{"compound": "Fe3O2(BO3)", "space_group": "P2/m", "method": "r²SCAN+U shifted to the HSE06 gap", "RI (long-wavelength limit)": 2.28, "clamped-ion dielectric permittivity ε(∞)": 5.18, "index of refraction at 589 nm": 1.98, "double refraction at long wavelengths": 0.565, "birefringence (λ = 589 nm)": 0.597, "energy at which direct absorption first reaches 1 per micrometre [eV]": 1.07}
{"compound": "AgSnSe2", "space_group": "R-3m", "method": "r2SCAN meta-GGA", "number of electrons in occupied 4d states per Ag atom": 9.8, "occupied Ag 4d band centre relative to E_F [eV]": -4.07, "number of electrons in occupied 5s states per Sn atom": 1.7, "occupied Sn 5s band centre relative to E_F [eV]": -6.57, "number of electrons in occupied 5p states per Sn atom": 1.9, "number of electrons in occupied 4p states per Se atom": 4.6}
{"compound": "CsLi2F3", "space_group": "Cmcm", "method": "r2SCAN meta-GGA", "distance between the nearest lithium and fluorine atoms [angstrom]": 1.79, "distance between the nearest cesium and fluorine atoms [angstrom]": 3.15}
{"compound": "LiTl2MoF6", "space_group": "Fm-3m", "method": "r²SCAN+U shifted to the HSE06 gap", "energy at which direct absorption first reaches 10 per micrometre [eV]": 4.90, "optical absorption coefficient for vertical transitions at a wavelength of 589 nm [per μm]": 0.00, "theoretical maximum power conversion efficiency of a 0.5 μm thick solar cell from direct absorption [%]": 0.0}
{"compound": "Zr6IrGe2", "space_group": "P-62m", "method": "r2SCAN meta-GGA", "heat of formation [eV per atom]": -0.7}
{"compound": "TbMg2", "space_group": "P63/mmc", "method": "r2SCAN meta-GGA", "shear modulus [GPa]": 23.8, "modulus of elasticity [GPa]": 60.6, "Poisson's ratio": 0.27, "theoretical density [g/cc]": 4.42, "bulk modulus [GPa]": 44.3, "universal anisotropy": 0.14}
{"compound": "Zr4PdC2", "space_group": "Cmcm", "method": "r2SCAN meta-GGA", "absorption cross section per particle volume (C_abs/V) for a small sphere immersed in water, 400 to 700 nm [μm²/μm³]": 17, "absorption cross section per particle volume (C_abs/V) for a small sphere immersed in water, 700 to 1350 nm [μm²/μm³]": 6.4}
{"compound": "Zr4C2Te", "space_group": "R-3m", "method": "r2SCAN meta-GGA", "number of electrons in occupied 4d states per Zr atom": 2.9, "number of electrons in occupied 2p states per C atom": 3.3, "occupied C 2p band centre relative to E_F [eV]": -3.31, "number of electrons in occupied 5s states per Te atom": 1.7, "occupied Te 5s band centre relative to E_F [eV]": -12.49, "number of electrons in occupied 5p states per Te atom": 4.4}
{"compound": "DyS2", "space_group": "P4/nmm", "method": "r2SCAN meta-GGA", "average Bader volume of Dy [Å^3]": 14.7, "average Bader volume of S [Å^3]": 22.1}
{"compound": "ZrRh5As", "space_group": "P4/mmm", "method": "r2SCAN meta-GGA", "mean Bader effective charge Q_B of Zr [e]": 1.78, "mean Bader effective charge Q_B of Rh [e]": -0.37, "mean Bader effective charge Q_B of As [e]": 0.09}
{"compound": "BaIr2Sn4", "space_group": "Pnma", "method": "r2SCAN meta-GGA", "distance between the nearest iridium and tin atoms [angstrom]": 2.73, "distance between the nearest barium and tin atoms [angstrom]": 3.25}
{"compound": "BaSnBr6", "space_group": "C2/m", "method": "r²SCAN+SOC", "r2SCAN gap with SOC [eV]": 1.19}